First-principles data

Formula; Symmetry; Functional; Result
Ca3Cu3Zn; C2/m; r²SCAN; "field gradient Vzz (Zn) 1.49 ×10²¹ V/m²; field gradient's asymmetry (Zn) 0.10; quadrupole coupling size (Zn) 4.39 MHz; highest NQR line (Zn) 1.31 MHz"
CaTiN2; P4/nmm; r²SCAN; "field gradient Vzz (Ca) 0.58 ×10²¹ V/m²; field gradient's asymmetry (Ca) 0.00; quadrupole coupling size (Ca) 0.577 MHz; highest NQR line (Ca) 0.124 MHz; field gradient Vzz (Ti) 0.53 ×10²¹ V/m²; field gradient's asymmetry (Ti) 0.00"
FrK2CoO2; I4/mmm; r²SCAN; "field gradient Vzz (Fr) -9.53 ×10²¹ V/m²; field gradient's asymmetry (Fr) 0.02; field gradient Vzz (K) 3.92 ×10²¹ V/m²; field gradient's asymmetry (K) 0.00; quadrupole coupling size (K) 5.72 MHz; highest NQR line (K) 2.86 MHz"
LiScTl2; P4/mmm; r²SCAN; "field gradient Vzz (Li) 0.07 ×10²¹ V/m²; field gradient's asymmetry (Li) 0.00; quadrupole coupling size (Li) 0.064 MHz; highest NQR line (Li) 0.032 MHz; field gradient Vzz (Sc) -1.65 ×10²¹ V/m²; field gradient's asymmetry (Sc) 0.00"
Bi6Cr2O15; Ccc2; r²SCAN; "field gradient Vzz (Cr) 1.49 ×10²¹ V/m²; field gradient's asymmetry (Cr) 0.24; quadrupole coupling size (Cr) 5.39 MHz; highest NQR line (Cr) 2.72 MHz"
Ba2PdGa3; Pmm2; r²SCAN; "field gradient Vzz (Pd) 9.76 ×10²¹ V/m²; field gradient's asymmetry (Pd) 0.29; quadrupole coupling size (Pd) 156 MHz; highest NQR line (Pd) 46.0 MHz"
KBe2ScF8; C2/m; r²SCAN; "field gradient Vzz (K) -1.91 ×10²¹ V/m²; field gradient's asymmetry (K) 0.01; quadrupole coupling size (K) 2.79 MHz; highest NQR line (K) 1.39 MHz; field gradient Vzz (Be) -0.45 ×10²¹ V/m²; field gradient's asymmetry (Be) 0.08"
NaGaHfCl6; P-31c; r2SCAN+rVV10; "field gradient Vzz (Cl) 6.85 ×10²¹ V/m²; field gradient's asymmetry (Cl) 0.45; quadrupole coupling size (Cl) 13.5 MHz; highest NQR line (Cl) 6.99 MHz"